low-density amorphous InGaZnO4 (5.53 g/cm³), In atom (bonded to 6 O; 2.72 Å from the defect) at interstitial H (charge +1; as a hydroxyl; nearest metals Ga at 2.4 Å, In at 2.7 Å, Ga at 2.8 Å, Zn at 2.9 Å and Ga at 2.9 Å)
functional: r2SCAN meta-GGA
remark: such values missed their lab check, which had only other elements; a learned potential made the glass; the sign means little, as η is near 1
nuclear quadrupole interaction constant C_Q(¹¹⁵In): 134 MHz
EFG asymmetry parameter η: 0.93

adsorbate-free Si0.5Ge0.5(001)-(2×1) with its in-plane lattice constrained to that of Si (−2.0%), reaction SiH4(g) → SiH3* + H* (dissociative adsorption; SiH3 goes to the Si atom and H to the Ge atom) at the two atoms of one dimer (bare Si and bare Ge), surface cell area 2.36 nm²
functional: RPBE//r2SCAN+rVV10
remark: r2SCAN+rVV10 missed its lab check on barriers; one random arrangement of the alloy
activation barrier relative to the adsorbed state: 0.43 eV
TS energy vs. separated reactants: 0.66 eV
reverse barrier: 1.88 eV
overall energy barrier (largest rise from any state to a later one): 0.66 eV

h-boron nitride, K_i center, chemical potentials referenced to the elemental phases
functional: rev-vdW-DF2 with HSE06 band edges
remark: a lower state may be missing; not converged with the cell's size; not checked against measurements
midgap formation energy: 1.78 eV
stable charge state q at midgap EF: 1 e

aqueous-phase breaking of the Si-Cl bond of Si(OH)3-Cl by the F⁻ ion, extra explicit waters: 3, etchant: 1 M, mechanism: associative
functional: LC-ωPBE-D3(BJ)/SMD//B3LYP-D4
remark: this method missed its lab check
maximum Gibbs energy rise from the reactants or any minimum to a later transition state at 25 °C: 34.6 kJ mol⁻¹
log10 of the Eyring rate constant per bond (s⁻¹) at 25 °C and 1 M etchant: 6.7

planar-constrained hexagonal h-GaN with 16.7% of the cations replaced by Sc, lattice-matched in plane to wurtzite (0001), biaxially strained by +2%, one SQS supercell (Ga40Sc8N48)
functional: HSE06 on r2SCAN+rVV10 geometries
remark: not checked against measurements
energy difference from the wurtzite film, E − E_film(wurtzite): 355.8 meV per formula unit

bare (110) face of molybdenum, FC6H4NH2 adsorbed, 1.12 nm² surface unit cell
functional: RPBE//r2SCAN+rVV10
remark: not checked against measurements
energy of molecular adsorption, with negative values meaning bound: -1.08 eV

methylated a-SiO2 (SiOCH model) with 2.8 Si-CH3 and 1.4 OH per nm², H2O adsorbed on a full inhibitor layer of bis(dimethylamino)dimethylsilane (bound by SiMe2(NMe2)2 + H* → SiC4H12N* + C2H7N; 0.7 per nm²), surface cell area 1.45 nm², p = 10 Pa
functional: transition-state theory on r2SCAN+rVV10
remark: this method missed its lab check on layers' densities and losses; one patch of a glass that a learned potential made; the slab may have a lower form
log10 of the equilibrium fractional coverage by the intact molecule at 250 °C, ignoring reactions: -7.6

amorphous Al2O3 surface with an OH density of 7.2 nm⁻², reaction O-H* + AlMe2(OiPr) → O-AlMe2* + iPrOH (AlMe2(OiPr) = isopropoxodimethylaluminium) at a full inhibitor layer of acetic acid (bound by AcOH + OH* → C2H3O2* + H2O; 5.4 per nm²), 1.11 nm² surface unit cell
functional: ωB97M-V//r2SCAN+rVV10
remark: not checked against measurements; one patch of a glass that a learned potential made; the reference layer relaxed to a lower form; the slab has a lower form
apparent activation energy relative to the separated reactants: 0.69 eV
activation energy from the adsorbed state: 2.22 eV
ETS(inhibited) − ETS(uninhibited), each at its best site: 3.02 eV
reaction energy from the separated reactants to the adsorbed products: 0.19 eV
overall energy change of reaction from isolated reactants to isolated products: 0.27 eV

amorphous HfO2 on monolayer WSe2, mean line of the regular O atoms inside the amorphous HfO2 in a stack
functional: HSE06 ΔSCF on HSE06+D3(BJ) geometries
remark: one small model of the interface
core-level O 1s binding energy (from the valence band maximum of monolayer WSe2, calibrated to one measured line): 529.74 eV

the reaction SiHI3* → SiHI2* + I* on Si-terminated C49-TiSi2(021) (axes a < c < b)
functional: harmonic transition-state theory on rev-vdW-DF2
remark: this method missed its lab check on barriers; the surface itself rearranges; the saddle is mainly another motion than the bond's breaking
log10 of the site-normalized backward rate constant in s⁻¹ at unit coverages, 300 °C: -3.6

gas-phase reaction AlMe(OMe)2 → AlMe(OMe) + OMe
functional: ωB97M(2)//PBE0-D3(BJ)
remark: not checked against measurements
bond dissociation enthalpy, ΔH_298: 480.0 kJ mol⁻¹

bare monoclinic WO3(001), ordered monolayer of the phosphonic acid C11H25O4P (R-PO(OH)2 → RPO3H* + H*, R = 11-hydroxyundecyl, H* on a surface anion), 1.84 molecules per nm², 1 per cell
functional: rev-vdW-DF2
remark: protons moved, so the layer isn't quite the equation's product
tail gauche bond count: 0 per cell
mean number of surface anchoring bonds: 1 per molecule
bond length between the molecule's anchoring O atom and the substrate W: 2.13 Å

amorphous oxide with a metal composition of In:Ga:Zn = 1:1:2, O atom (bonded to 2 In and 1 Zn; 3.45 Å from the defect) at an O vacancy (charge +2; the missing O was bonded to 2 In and 1 Ga; nearest metals In at 2.2 Å, Ga at 2.5 Å, In at 2.5 Å, Zn at 3.4 Å and In at 3.9 Å)
functional: LAK on r2SCAN geometries
remark: such values missed their lab check; a learned potential made the glass; includes a lasting rearrangement of the glass
¹⁷O NMR quadrupolar coupling parameter C_Q: 4.73 MHz

the reaction Cu(dmap)2* → Cu(dmap)* + dmap* on Al-terminated θ-CuAl2(001) precovered with 15.9 Al per nm², 1.83 nm² cell, dmap: 1-dimethylamino-2-propoxide
functional: harmonic transition-state theory on rev-vdW-DF2
remark: this method missed its lab check on clean surfaces' barriers; an adsorbed state may be short-lived; the surface itself rearranges; may be too fast, as any rise to the separated fragments isn't counted
log10 of the forward rate coefficient in s⁻¹ at 200 °C: 10.7
log10 of the forward rate coefficient in s⁻¹ at 300 °C: 10.8
log10 of the forward rate coefficient in s⁻¹ at 400 °C: 10.9

freestanding HfO2 membrane with (100) faces and 6 cation layers, derived from the polar oIII polymorph (Pca2_1), polar axis [001], HCl-covered surfaces (1 HCl/25 Å² each)
functional: HSE06 on r2SCAN+rVV10 geometries
remark: not checked against measurements; sensitive to the arrangement of H
size of the vacuum-level shift from one face to the other: 0.00 eV
Δ(E_vac − E_VBM) relative to the bare film (bulk VBM, mean of the two faces): 0.46 eV

ZnEt2 adsorbed on hydroxylated hexagonal La2O3(0001), with 10.0 OH per nm², intact molecule, surface coverage 0.83 nm^-2
functional: RPBE-D3//r2SCAN+rVV10
remark: not checked against measurements; one of several forms of this termination; the surface is metastable, as it has a lower form
adsorption energy (negative if bound): -0.89 eV